* monoclinic Li2InBiTe4 in P2/m: HISS+SOC mean electron effective mass 0.35 electron masses
* ZnPtAl5 in P4/mmm: GGA-PBEsol (remark: without LO-TO splitting) highest zone-center phonon frequency 310 cm⁻¹
* Rh3Ag2Sb in P-3m1: SevenNet-l3i5 (machine-learned potential) (remark: without LO-TO splitting) highest zone-center phonon frequency 188 cm⁻¹
* orthorhombic CdHg2S3 in Imm2: r²SCAN (remark: without LO-TO splitting) highest zone-center phonon frequency 283 cm⁻¹